Computed values

crystal & symmetry & case & method & result \\
\hline
MnAuNiIn & P4/nmm & - & DFT-PBEsol & density of states within about 0.4 eV of the Fermi level 0.518 states/eV per atom; spin polarisation near the Fermi level -15.19 %; largest spin moment on one atom 3.631 μB; energy relative to the F-43m order 12.35 meV/atom \\
Ga6N3P2As & P3m1 & +1.2% biaxial strain in the (0001) plane & DFT (LDA) & density of states within about 0.4 eV of the Fermi level 0.072 states/eV per atom \\